Computed values

Crystal, Space group, System, Functional, Remark, Result
BaAgCuS2, "Cmme, No. 67", -, HSE06, -, ρ 5.583 g/cc; nearest-neighbor distance averaged over all atoms 2.484 Å; unit-cell parameter a 5.929 Å; cell length b 13.66 Å; lattice parameter c 5.479 Å; mean nearest-neighbor distance dNN(S) 2.180 Å
Ta2WRu, "Fm-3m, No. 225", "neutral Ru-on-W antisite (Ru(W)), vs. pure elements, 32 atoms/cell", N12, -, E_form -0.30 eV
Ag2SnSTe2, "Cmc2_1, No. 36", -, PET-OMAD-S (machine-learned potential), -, formation energy from the elements -0.10 eV per atom
CeRu2P2 (1 0 0), "I4/mmm, No. 139", 4.0 Å slab, TASK, -, DOS within ~0.2 eV of EF 0.789 states/eV per atom
B4PAsSb2 (11-20), "R3m, No. 160", 3.5 Å slab, r2SCAN, -, theoretical band gap 1.46 eV
Cu2Zn3, Fdd2, "(100) surface, 6.5 Å film", HSE06, "doubtful: the cells may differ in a second way, such as a distortion that only some of them made, so their differences needn't come from the stated change", electron work function 4.68 eV
Li2In4Bi2SeS3, "C2, No. 5", -, r2SCAN, -, ρ 5.271 g/cc; nearest-neighbor distance averaged over all atoms 2.566 Å; unit-cell parameter a 6.203 Å; cell length b 17.46 Å; lattice parameter c 6.202 Å; interaxial angle β in the conventional cell 90.29 deg
ZrRuAu2, "P4/mmm, No. 123", "neutral Zr-on-Ru antisite (Zr(Ru)), vs. pure elements, 32 atoms/cell", PBEsol, -, E_form 0.74 eV